Ba3SrS4 (space group Pm-3m) | PET-OMAD-S (machine-learned potential) | volume 31 Å³ per atom